Computed values

When Sr2Mg4Ge3Si (space group P-4m2) is calculated with r2SCAN meta-GGA, the imaginary dielectric function ε2 (interband only) at 0.5 eV is 22, the imaginary dielectric function ε2 (interband only) at 0.75 eV is 9.5, the imaginary dielectric function ε2 (interband only) at 1 eV is 7.2, the imaginary dielectric function ε2 (interband only) at 1.25 eV is 4.8, the imaginary dielectric function ε2 (interband only) at 1.5 eV is 3.7 and the imaginary dielectric function ε2 (interband only) at 2 eV is 8.3.